Simulation summary

Within r²SCAN, PtCaSr2Ba (P4/mmm, tetragonal) is found to have a DOS within ~0.2 eV of E_F of 0.689 states/eV per atom, an intraband plasma frequency ω_p (isotropic average) of 2.555 eV and a direction-averaged ρλ of 32.72 10⁻¹⁶ Ω m².
RuCu3 (Pm-3m) was studied in HSE06 (remark: doubtful), where its DOS within ~0.2 eV of E_F equals 0.476 states/eV per atom and its mean Fermi velocity ⟨v_F⟩ equals 5.152 10⁵ m/s.
Within r²SCAN, SnGaAg (Fmmm, orthorhombic) (on the lattice of CuGaSn) is found to have a DOS within ~0.2 eV of E_F of 0.353 states/eV per atom, an intraband plasma frequency ω_p (isotropic average) of 8.108 eV and a direction-averaged ρλ of 8.902 10⁻¹⁶ Ω m².
Within LDA, Ru2VSi (Fm-3m, cubic) (remark: not the ground state) is found to have a DOS within ~0.2 eV of E_F of 1.046 states/eV per atom, a mean Fermi velocity ⟨v_F⟩ of 1.880 10⁵ m/s, an electron spin polarization in an energy window around E_F of 44.77 % and a largest local magnetic moment (spin contribution) of 0.569 Bohr magnetons.
Within PBEsol, Al5PdY (P4/mmm, tetragonal) is found to have a DOS within ~0.2 eV of E_F of 0.310 states/eV per atom, a G_Hill of 63.51 GPa, a Hill Young's modulus E_H of 156.1 GPa, a C11 of 202.0 GPa, a C12 of 25.56 GPa and a C13 of 53.42 GPa.
Within PBEsol, HfSc2O2 (Immm, orthorhombic) (on the lattice of Sc2HfN2) is found to have a DOS within ~0.2 eV of E_F of 0.689 states/eV per atom.
SrAuZn (Imma) was studied in PBEsol, where its DOS within ~0.2 eV of E_F equals 0.603 states/eV per atom, its intraband plasma frequency ω_p (isotropic average) equals 5.439 eV and its direction-averaged ρλ equals 11.23 10⁻¹⁶ Ω m².
Within WC, MoPt4 (I4/m) (-0.5% biaxial strain in the (001) plane) is found to have a DOS within ~0.2 eV of E_F of 0.924 states/eV per atom.
Within HSE06, B19 PtNb is found to have a DOS within ~0.2 eV of E_F of 0.612 states/eV per atom and a mean Fermi velocity ⟨v_F⟩ of 5.036 10⁵ m/s.
Within LDA, AlAg4 (C2/m, monoclinic) is found to have a DOS within ~0.2 eV of E_F of 0.271 states/eV per atom.
PdNb2 (Fmmm, orthorhombic) (+1% biaxial strain in the (100) plane) was studied in r²SCAN+rVV10, where its DOS within ~0.2 eV of E_F equals 0.696 states/eV per atom, its mean Fermi velocity ⟨v_F⟩ equals 5.271 10⁵ m/s, its energy difference ΔE with respect to the unstrained lattice equals 1.838 meV atom⁻¹ and its mean in-plane stress (negative in compression) equals 1.776 GPa.
Within WC, TaW4N5 (P-6m2, hexagonal) is found to have a DOS within ~0.2 eV of E_F of 0.418 states/eV per atom.